Calculated properties

crystal, space group, system, functional, remark, result
WMo3Te2S6, "P-6m2, hexagonal", -, r2SCAN + spin-orbit coupling, "The undoped crystal's own electrons and holes change the coefficient by 10 μV/K or more up to 10²⁰ per cm³ at 300 K, up to 10²⁰ at 600 K and up to 10²¹ at 900 K, and the second set's often at heavier doping and lower temperature too. Those values, of which some even have their sign reversed, hang on the overlap, and on giving electrons and holes the same relaxation time. r2SCAN can close a real gap", undoped Seebeck coefficient at 300 K 20 μV K⁻¹; undoped Seebeck coefficient at 600 K 10 μV K⁻¹; undoped Seebeck coefficient at 900 K -1 μV K⁻¹
CaIn2P2, "R-3m, rhombohedral", holes, HSE06 + spin-orbit coupling, -, thermoelectric power (TEP) at 600 K with doping of 1e+18 per cubic centimetre 455 μV K⁻¹; thermoelectric power (TEP) at 600 K with doping of 1e+19 per cubic centimetre 261 μV K⁻¹; thermoelectric power (TEP) at 600 K with doping of 1e+20 per cubic centimetre 98 μV K⁻¹
Nd2Zn6Ge3, P-62m, -, r2SCAN + spin-orbit coupling, "The undoped crystal's own electrons and holes change the coefficient by 10 μV/K or more up to 10²⁰ per cm³ at 300 K, up to 10²¹ at 600 K and up to 10²¹ at 900 K, and the second set's often at heavier doping and lower temperature too. Those values, of which some even have their sign reversed, hang on the overlap, and on giving electrons and holes the same relaxation time. r2SCAN can close a real gap", intrinsic thermopower at 300 K with a scattering rate proportional to the density of states -5 μV K⁻¹; intrinsic thermopower at 600 K with a scattering rate proportional to the density of states 3 μV K⁻¹; intrinsic thermopower at 900 K with a scattering rate proportional to the density of states 12 μV K⁻¹
ZnInGaSe2S2, C2, -, r2SCAN meta-GGA, -, elastic stiffness C46 0.3 GPa
Ba2Ag5BiS6, "C2/m, monoclinic", -, r2SCAN meta-GGA, has imaginary modes, min. phonon freq. (imag. as negative) -24 cm^-1; phonon cutoff frequency 330 cm^-1; frequency of the highest longitudinal optical (LO) mode at the Γ point 330 cm^-1
Sr3Y2Ge3O12 garnet, -, -, r2SCAN meta-GGA, -, average on-site IFC (Sr) 126 N/m; average on-site IFC (Y) 255 N/m; average on-site IFC (Ge) 547 N/m; average on-site IFC (O) 215 N/m
BiRhSe, P213, -, HSE06 + spin-orbit coupling, -, undoped Seebeck coefficient at 300 K 530 μV K⁻¹; undoped Seebeck coefficient at 600 K 228 μV K⁻¹; undoped Seebeck coefficient at 900 K 124 μV K⁻¹
K2AuP, "Cmcm, orthorhombic", -, r2SCAN+rVV10, without LO-TO splitting, top zone-centre optical mode 324 cm^-1
AgCu2AsS4, I-42m, -, r2SCAN meta-GGA, -, wavenumber of the highest-lying longitudinal polar phonon 357 cm^-1
Ag2Cr2SbS6, "C2/m, monoclinic", at a temperature of 600 K, r2SCAN meta-GGA, -, lattice thermal conductivity κL in the a direction 2.4 W/m-K; phonon thermal conductivity along b 2.2 W/m-K; κph ∥ c 2.5 W/m-K
ZrP2S6, P42/m, at 300 K, r2SCAN meta-GGA, -, wavenumber below which modes carry 50% of the heat in a polycrystal with 100 nm grains 44 cm^-1; wavenumber below which modes carry 90% of the heat in a polycrystal with 100 nm grains 165 cm^-1
AuSiAs, "C2, monoclinic", -, r2SCAN meta-GGA, -, root-mean-square displacement of gold atoms along a at 298 K 0.088 Å; b-axis RMS displacement of Au at 298 K 0.074 Å; rms displacement of Au along c at 298 K 0.070 Å; root-mean-square displacement of silicon atoms along a at 298 K 0.089 Å; b-axis RMS displacement of Si at 298 K 0.078 Å; rms displacement of Si along c at 298 K 0.074 Å